1. ZrV2B6 in R-3m: DFT (r2SCAN) (remark: doubtful: it includes the strain energy of another functional's geometry) E_mix (ref. ZrB2 and VB2, both P6/mmm) 104.2 meV per atom